| Compound | Space group | Functional | vt (polycrystal) [km/s] | Debye temperature from elastic constants [K] |
|---|---|---|---|---|
| Na3Li3TePo2 | Imm2 | GGA-PBEsol | 1.537 | 166.7 |